First-principles data

At the PBE level, a calcium hydride fluoride(110) slab [F-43m] (9.5 Å thick layer) shows an ionization potential of 4.79 eV. As measured, AlN (P63mc) has an ionisation energy of 9.5 eV (air-exposed epitaxial film, unchanged after sputter and anneal, synchrotron ARUPS). According to RPBE, the (110) surface of AlN [F-43m] (4.7 Å film) has an ionization potential of 5.12 eV. According to r2SCAN, an InN3Sc2(10-10) slab [P-3m1] (8.4 Å thick layer) has an ionization potential of 3.70 eV. At the HSE06@PBE level, a monoclinic gallium oxide(100) slab (17.7 Å thick layer) shows an ionization potential of 8.32 eV. At the r2SCAN level, an AlAs2In2Sb(11-20) slab [P3m1] (4.3 Å thick layer) shows an ionization potential of 5.41 eV. According to r2SCAN, a zinc-blende Sn0.5Ge0.5(110) slab (8.6 Å thick hydrogen-passivated film) has an ionization potential of 4.62 eV. According to PBEsol, a GeSi2(11-20) slab [P3m1] (7.8 Å thick hydrogen-passivated film) has an ionization potential of 4.61 eV. According to PBE, a neutral missing tellurium atom (V_Te) (next to 3 Bi and 3 Ge) in a sheet of Bi2GeTe4 (+3% in-plane biaxial strain, 28-atom supercell) (remark: doubtful) has an ionization potential of 4.61 eV. According to LDA, an ordered In0.5Al0.5Sb(11-20) slab [P3m1] (6.8 Å thick layer) has an ionization potential of 5.12 eV. At the PBEsol level, a PdSi2Ti(010) slab [Pmc2_1] (4.8 Å thick layer) shows an ionization potential of 4.75 eV. Experimentally, the (110) surface of InSb (F-43m) has an ionisation energy of 4.77 eV (single crystal, (110) face, 300 K, p-type, 5e14 cm-3, photoelectric emission). At the PBEsol level, a zinc-blende indium antimonide(110) slab (11.7 Å thick layer) shows an ionization potential of 4.47 eV. According to PBE, a two-dimensional crystal of Br5I3Pb2Sn2 (remark: doubtful: the cells may differ in a second way, such as a distortion that only some of them made, so their differences needn't come from the stated change) has an ionization potential of 6.37 eV. According to PBEsol, a two-dimensional crystal of GaIn3SSe3 (remark: doubtful) has an ionization potential of 6.11 eV. According to PBE, an Al2As3Ga(100) slab [I-4m2] (4.1 Å thick layer) has an ionization potential of 5.51 eV. At the HSE06+D4 level, a CuIInP(11-20) slab [R3m] (6.2 Å thick layer) shows an ionization potential of 5.51 eV. As measured, SiO2 (amorphous) has an ionisation energy of 9.4 eV. According to LAK, the (100) face of stishovite (silica) (6.3 Å thick layer) has an ionization potential of 9.19 eV.